Computed values

r2SCAN meta-GGA predicts that B at the Σ3 (112)[1-10] symmetric tilt grain boundary (coherent twin) in bcc Mo (1.37 solute atoms per nm²) (remark: this method missed its lab check) has a lowest segregation energy E<sub>seg</sub>,min with respect to the most stable solute site in bulk Mo (negative if bound) of -1.32 eV.